First-principles data

Crystal  Symmetry  System  Theory  Result  measured
L12 TiRh3  -  -  PBEsol  crystal density 10.79 g/cm3; average nearest-neighbor distance 2.687 angstrom; unit cell dimension a 3.800 angstrom; mean distance d_avg of the 12 nearest atoms from the Ti site 2.687 angstrom  density 10.51 g/cm³, a = 3.821 Å (AuCu3 type)
BeZnSeTe  R3m, #160  -  PBEsol  crystal density 5.251 g/cm3; average nearest-neighbor distance 2.326 angstrom; unit cell dimension a 3.980 angstrom; c-axis lattice parameter 19.43 angstrom; mean distance d_avg of the 4 nearest atoms from the Be site 2.380 angstrom  -
Cs2RbCl3  P-3m1, #164  -  PBEsol  crystal density 3.904 g/cm3; average nearest-neighbor distance 3.446 angstrom; unit cell dimension a 5.676 angstrom; c-axis lattice parameter 6.976 angstrom; average distance between Cs and its 8 nearest neighbours 3.487 angstrom; average distance between Rb and its 8 nearest neighbours 3.467 angstrom  -
CsCl-type CoAl  -  -  PBEsol  crystal density 6.344 g/cm3; average nearest-neighbor distance 2.444 angstrom; unit cell dimension a 2.823 angstrom; average distance between Co and its 8 nearest neighbours 2.444 angstrom  density 6.07 g/cm³ (pycnometric), a = 2.857 Å (CsCl type)
body-centered cubic Ag  -  -  PBEsol  crystal density 10.69 g/cm3; average nearest-neighbor distance 2.792 angstrom; unit cell dimension a 3.224 angstrom; shortest interatomic distance involving Ag 2.792 angstrom  Ag (cubic close-packed, Fm-3m): density 10.5 g/cm³
rock-salt SrS  Fm-3m, #225  -0.75% biaxial strain in the (001) plane  PBEsol  crystal density 3.788 g/cm3; average nearest-neighbor distance 2.962 angstrom; shortest Sr nearest-neighbour distance 2.962 angstrom; longest Sr–neighbour distance in the first coordination sphere 2.991 angstrom; out-of-plane strain normal to (001) 0.232 %  unstrained SrS (NaCl type, Fm-3m): density 3.7 g/cm³
chalcopyrite CuTlS2  I-42d, #122  -  r2SCAN  crystal density 6.197 g/cm3; average nearest-neighbor distance 2.370 angstrom; unit cell dimension a 5.623 angstrom; c-axis lattice parameter 11.26 angstrom; mean distance d_avg of the 2 nearest atoms from the S site 2.296 angstrom  density 6.32 g/cm³ (chalcopyrite), a = 5.58, c = 11.16 Å (chalcopyrite, 298 K)
NaCuSi  P63/mmc, #194  -  PBEsol  crystal density 3.246 g/cm3; average nearest-neighbor distance 2.565 angstrom; unit cell dimension a 3.932 angstrom; c-axis lattice parameter 8.760 angstrom; mean distance d_avg of the 12 nearest atoms from the Na site 3.154 angstrom  -
Li3Zn2  R-3m, #166  -  PBEsol  crystal density 3.449 g/cm3; average nearest-neighbor distance 2.616 angstrom; unit cell dimension a 4.301 angstrom; c-axis lattice parameter 13.67 angstrom; mean distance d_avg of the 14 nearest atoms from the Zn site 2.833 angstrom  -
W2RuAl5  P4/mmm, #123  -  PBEsol  crystal density 8.521 g/cm3; average nearest-neighbor distance 2.682 angstrom; unit cell dimension a 3.793 angstrom; c-axis lattice parameter 8.175 angstrom; mean distance d_avg of the 12 nearest atoms from the Ru site 2.726 angstrom  -
KLi  Pm-3m  -  PBEsol  crystal density 0.860 g/cm3; average nearest-neighbor distance 3.865 angstrom; average distance between K and its 8 nearest neighbours 3.865 angstrom; average distance between Li and its 8 nearest neighbours 3.865 angstrom  -
rock-salt CaS  Fm-3m  +1.5% biaxial strain in the (001) plane  PBEsol  crystal density 2.617 g/cm3; average nearest-neighbor distance 2.802 angstrom; shortest S nearest-neighbour distance 2.802 angstrom; longest S–neighbour distance in the first coordination sphere 2.858 angstrom; out-of-plane strain normal to (001) -0.490 %  unstrained CaS (oldhamite, cubic, Fm-3m): density 2.58 g/cm³